Simulation summary

Formula  Space group  Functional  Result  expt.
MoGaZnO₄  R3m, rhombohedral  r2SCAN+U  D_calc 6.13 g/cm3; energy relative to competing phases 26 meV per atom  -
SrO  Pm-3m  r²SCAN  D_calc 5.76 g/cm3; energy relative to competing phases 381 meV per atom; cohesive energy Ec 4.91 eV per atom  SrO (Fm-3m): density = 5.04 g/cm³, cohesive energy = 240 kcal/mol, or 5.2 eV per atom
Hf₂CdSrO₆  Cmcm, orthorhombic  r²SCAN  D_calc 8.31 g/cm3; energy relative to competing phases 13 meV per atom; cohesive energy Ec 6.47 eV per atom  -
Sr₅GeP₂  I-4, tetragonal  r²SCAN  D_calc 3.60 g/cm3; energy relative to competing phases 67 meV per atom; cohesive energy Ec 3.42 eV per atom; total DOS at the Fermi energy 0.19 per eV per atom  -
Li₂FeVP₄O₁₄  P1, triclinic  r2SCAN+U  D_calc 3.00 g/cm3; energy relative to competing phases 0 meV per atom  -
NbPSe  Immm, orthorhombic  r²SCAN  D_calc 6.38 g/cm3; energy relative to competing phases 57 meV per atom; cohesive energy Ec 4.94 eV per atom; total DOS at the Fermi energy 0.36 per eV per atom  -
Co2NiPt  Cmcm  r²SCAN  D_calc 12.83 g/cm3; energy relative to competing phases 13 meV per atom; cohesive energy Ec 5.05 eV per atom; total DOS at the Fermi energy 0.59 per eV per atom  -
Cu₄YSrBaO₈  Amm2, orthorhombic  r²SCAN  D_calc 5.90 g/cm3; energy relative to competing phases 12 meV per atom; cohesive energy Ec 4.98 eV per atom; total DOS at the Fermi energy 0.16 per eV per atom  -